{"compound": "a single Al adatom on bare TaC(100)", "method": "r²SCAN+rVV10", "shortest distance to an C atom at the transition state of the lowest-barrier hop [Å]": 2.41, "saddle-point height over the outermost atom of the clean surface, lowest-energy hopping path [Å]": 1.92, "Bader charge in the transition state (TS) of the easiest hop [e]": 0.68, "absolute value of the Hirshfeld-projected spin moment on the adatom, easiest-hop TS [μ_B]": 0.00}
{"compound": "single Al adatom on graphene under 3% of biaxial tension", "method": "r²SCAN+rVV10", "shortest distance to an C atom at the transition state of the lowest-barrier hop [Å]": 2.32, "saddle-point height over the outermost atom of the clean surface, lowest-energy hopping path [Å]": 2.17, "Bader charge in the transition state (TS) of the easiest hop [e]": 0.83, "absolute value of the Hirshfeld-projected spin moment on the adatom, easiest-hop TS [μ_B]": 0.00}